Task: estimate the HSE06 on r2SCAN geometries result for an O atom (bonded to 3 In and 1 Zn; 2.52 Å from the defect) at an O vacancy (charge 0; the missing O was bonded to 4 In; nearest metals In at 2.0 Å, In at 2.1 Å, In at 2.3 Å, In at 2.4 Å and In at 3.5 Å) in amorphous In-Zn oxide (In:Zn = 5:1) (remark: such values missed their lab check; a learned potential made the glass; it may ionize in a larger cell).
Answer: nuclear quadrupole coupling constant C_Q of ¹⁷O 2.11 MHz

Task: estimate the B2GP-PLYP-D3(BJ)//ωB97X-D3(BJ) result for the gas-phase ion-pair formation e⁻ + GeH2(iPr) → GeH2⁻ + iPr⁺ + e⁻ (remark: not checked against measurements).
Answer: thermodynamic threshold energy at 0 K 8.22 eV

Q: What does rev-vdW-DF2 give for Cu in Fm-3m?
A: The energy of cohesion is 3.60 eV/atom.
Experimentally, it has a cohesive energy of 339 kJ/mol (heat of atomization).

Task: estimate the PBEsol result for a phosphorus substitutional in W in Im-3m (remark: not checked against measurements).
Answer: site energy of P relative to its most favourable site, E_f − E_f,min 0.00 eV

Q: What does HISS give for hydrogen interstitial (H_i) in a-In-Ga-Zn-O with In:Ga:Zn = 2:1:1 (average over samples, Fermi energy at the conduction band bottom, with respect to ½H2) (remark: a learned potential made the glass; the activation energy is too high, to judge by measurements)?
A: The formation energy of the most stable site plus percolation barrier for migration, charge +1 is 0.52 eV.

Q: What does RPBE//rev-vdW-DF2 give for OC(O)CHC(O)O on Pt(111) (remark: the same calculation in rev-vdW-DF2 missed its lab check)?
A: The formation energy referenced to gas-phase H2O, CH4 and H2 is 8.14 eV.

Task: estimate the transition-state theory on rev-vdW-DF2//r2SCAN+rVV10 result for the reaction BuSH → C4H9S* + H* (by C-H scission; BuSH = butanethiol) on bare C54-phase TiSi2(001) (surface cell area 1.57 nm², p = 10 Pa) (remark: this method missed its lab check on sticking probabilities; other bonds change too; the slab has a lower form; with estimated vibrations).
Answer: common logarithm of the forward reaction rate coefficient (per second, from the adsorbed state) at 250 °C 4.1

Q: What does B2GP-PLYP-D3(BJ)//ωB97X-D3(BJ) give for gaseous SiMeF3 (name: trifluoro(methyl)silane) (remark: not checked against measurements)?
A: The IP_vert is 13.14 eV and the adiabatic ionisation energy is 11.65 eV.

Task: estimate the r2SCAN+rVV10 result for a freestanding nanosheet of polar Pmn2_1-phase HfO2 with (110) faces and 5 cation layers (hkl for a 3.4 × 5.1 × 3.8 Å cell, ε_biax = -1.5%, bare) (remark: not checked against measurements).
Answer: out-of-plane distance between metal-ion layers 1 and 2, numbered from each free surface and averaged over the two 2.852 Å and out-of-plane distance between metal-ion layers 2 and 3, numbered from each free surface and averaged over the two 2.890 Å

Q: What does RPBE-D3//r2SCAN+rVV10 give for AlMe3 adsorbed on amorphous Ta2O5 with 4.7 OH per nm² (adsorbed without dissociation, 0.79/nm²) (remark: not checked against measurements; one small patch, and a learned potential made the glass; counts from the monomer, though the vapour can be largely dimers; the surface is metastable, as it has a lower form)?
A: The ΔE_ads (negative means binding) is -1.66 eV.

Q: What does ωB97M-V//ωB97X-D3(BJ) give for the gas-phase dissociative electron attachment e⁻ + GaHFCl → GaHF⁻ + Cl (remark: not checked against measurements)?
A: The thermodynamic threshold energy at 0 K is 2.59 eV.

Task: estimate the r2SCAN + a Boltzmann size-effect model result for CuS2 in Pnnm ((100) surface orientation, in-plane transport direction orthogonal to [001], no grain boundaries, purely diffuse surface scattering) (remark: not checked against measurements; its bulk resistivity comes from a calculation that missed its lab check).
Answer: thin-film resistivity at 295 K and 5 nm thickness 39.2 μΩ cm, thin-film resistivity at 295 K and 10 nm thickness 32.8 μΩ cm and thin-film resistivity at 295 K and 20 nm thickness 29.3 μΩ cm

Q: What does PBE0-D3(BJ) give for gaseous BiH2(SMe)?
A: The μ is 1.37 D, the energy of the highest-lying occupied molecular orbital is -6.60 eV, the computed HOMO-LUMO energy gap is 5.38 eV, the ZPVE is 135.1 kJ mol⁻¹, the absolute entropy at 298 K (standard state) is 334 J/(mol K) and the harmonic IR peak position of the most intense band is 1797 cm-1.

Task: estimate the r2SCAN+rVV10 result for an unsupported 8-cation-layer (011) slab cleaved from ferroelectric o-ZrO2 (Pca21) (c-axis polarization, 38 Å² cell, 4 H2O added to each surface, 1 H⁺ relocated from the positively poled to the negatively poled surface) (remark: not checked against measurements; some molecules are loosely bound and turn easily; sensitive to the arrangement of H).
Answer: vacuum level difference between the polar faces (positive minus negative) 0.93 eV

Q: What does r2SCAN with semicore states give for an O atom (bonded to 3 In at 2.06 to 2.11 Å) in amorphous InGaZnO4 of low density (5.24 g/cm³) (defect-free, quenched sample 6) (remark: such values missed their lab check; a learned potential made the glass)?
A: The nuclear quadrupole coupling constant C_Q of ¹⁷O is 5.00 MHz.

Q: What does HSE06 on r2SCAN geometries give for an O atom (bonded to 3 In and 1 Ga; 3.79 Å from the defect) at an O vacancy holding one H (charge -1; as H on metal; the missing O was bonded to 4 In; nearest metals In at 1.7 Å, In at 1.9 Å, In at 2.2 Å, In at 3.1 Å and In at 3.7 Å) in amorphous In-Ga-Zn-O (In:Ga:Zn = 10:1:1) (remark: such values missed their lab check; a learned potential made the glass; it may ionize in a larger cell; metals trap two of the electrons, and in HSE06 such forms are almost never as stable as charge +1)?
A: The nuclear quadrupole coupling constant C_Q of ¹⁷O is -2.08 MHz.

Q: What does r2SCAN + Landauer transport give for the W/Ti2ON/W trilayer of bcc W(110) and approximately 10 Å of Ti2ON quenched from the melt (mean of 3 small samples, listed from the bottom up, close-packed rows parallel) (remark: this method missed its lab check on sharp joins of pure metals; a learned potential made the glass; the film has reacted with the leads)?
A: The AR is 6.17 fΩ m².

Task: estimate the HSE06 on r2SCAN geometries result for an O atom (bonded to 2 In and 2 Ga at 1.91 to 2.36 Å) in amorphous In-Ga-Zn-O (In:Ga:Zn = 2:3:1) (sample 2, generated by quenching, no defect introduced) (remark: such values missed their lab check; a learned potential made the glass).
Answer: nuclear quadrupole coupling constant C_Q of ¹⁷O 3.36 MHz

Q: What does HSE06 ΔSCF give for a Hf atom (bonded to 5 O at 2.00 to 2.29 Å and 1 F at 2.12 Å; bonded to the added F; 0.4 Å into the amorphous HfO2 from the interface) at an O vacancy with added F (charge +1; 0.3 Å into the amorphous InGaZn4O7 from the interface) in a stack of amorphous InGaZn4O7 capped with amorphous HfO2 (remark: atoms' shifts narrowly missed their lab check; one small model of the interface; the frozen core made Hf's shifts 21% too large in test molecules)?
A: The Hf 4f XPS peak shift toward higher binding energy from the average position inside the amorphous HfO2 before the defect is introduced is 0.55 eV.

Task: estimate the RPBE on r2SCAN+rVV10 geometries result for Pt adatom on free-standing 1L 1H-MoSe2 with one V_Mo point defect (remark: the same calculation in r2SCAN+rVV10 missed its lab check).
Answer: binding energy at the most stable site, relative to the free atom (positive = bound) 6.74 eV, energy of the transition state for crossing the sheet, with the free atom as zero -6.58 eV, most favourable site energy, adatom on the perfect sheet taken as zero -4.70 eV and energy at the top of the pass-through path measured from the adatom state on the pristine monolayer -4.55 eV

Q: What does r2SCAN+rVV10 give for a 3-atom Zn cluster on the bare AlN(10-10) surface (lowest-lying isomer found, unreacted with the support) (remark: this method missed its lab check; the flat form isn't level)?
A: The E_b/n relative to isolated adatoms (positive = attractive) is 0.05 eV, the dissociation energy for loss of one atom as an isolated adatom is 0.19 eV, the ΔE per atom relative to bulk metal is 0.56 eV and the E_bind per atom, free-atom reference (positive = stable) is 1.13 eV.

Q: What does ωB97M-V/SMD//B3LYP-D4 with no outer waters give for [Pd(NH3)4]²⁺ in aqueous solution (S = 0 state in square-planar geometry)?
A: The Pd partial atomic charge (IAO) is 0.88 e, the average intrinsic atomic orbital (IAO) charge per ammonia ligand is 0.28 e and the partial charge on the most positive H atom from intrinsic atomic orbital analysis is 0.351 e.

Task: estimate the rev-vdW-DF2//r2SCAN+rVV10 result for the removal of one surface atom as MgF2(g) on initially clean MgO(100) with 8.5 adsorbed HF molecules per nm² (1.41 nm² surface cell) (remark: not checked against measurements; a rebuilt layer, which a real surface needn't reach; an upper bound).
Answer: removal energy of the most easily removed site found, with surface species providing any ligands 4.98 eV

Task: estimate the LDA result for tetragonal P42/nmc Hf0.5Zr0.5O2 with Y substituting 6.25% of the cation sites and charge-compensating vacancies on 1.56% of the O sites (polar-phase (001) in-plane lattice, ε_∥ = 0%, this phase in its lowest-energy epitaxial orientation, single quasirandom Hf15Zr15Y2O63 supercell) (remark: the same calculation in r2SCAN+rVV10 missed its lab check; the tetragonal cell is distorted, and is tetragonal only on average; linear only in small fields).
Answer: average clamped static dielectric constant 35.1, strain-clamped static relative permittivity normal to the film, fourfold axis perpendicular to the film normal 38.7, ε_min^S (static, smallest principal value) 22.0, middle principal static relative permittivity at fixed strain 35.6 and highest principal static relative permittivity at constant strain 47.8